When the (110) tetragonal PdAuIn2 surface (P4/mmm) (9.4 Å thick film) is calculated with r2SCAN+SOC (remark: doubtful: it includes the strain energy of another functional's geometry), the surface energy σ is 0.61 J/m².